Within rev-vdW-DF2, SO3 in Ama2, No. 40 (remark: doubtful) is found to have a m_h* (harmonic average over directions) of 2.971 mₑ. Within PBEsol, ordered Ga0.375Al0.625P0.875As0.125 in R3m, No. 160 (biaxially strained by +1.5% in the (0001) plane, cell otherwise fixed) is found to have a m_h* (harmonic average over directions) of 0.311 mₑ, a strain-induced change in total energy of 5.667 meV atom⁻¹ and a ⟨σ_∥⟩ (tension positive) of 2.935 GPa.